crystal, space group, theory, result
C16H16N2O5S, P2_1, r2SCAN+rVV10 shifted to the HSE06 gap, "refractive index at 589 nm in a direction 30° from the a axis 1.69; refractive index (589 nm, 39° from c) 1.85; refractive index at 589 nm for light polarized along b 1.86"
potassium neodymium samarium telluride (K3NdSm2Te6), C2/m, r2SCAN+rVV10 shifted to the HSE06 gap, refractive index at 589 nm normal to the ab plane 2.61; refractive index at 589 nm for light polarized along b 2.96; refractive index for 589 nm light polarised parallel to the a-axis 2.96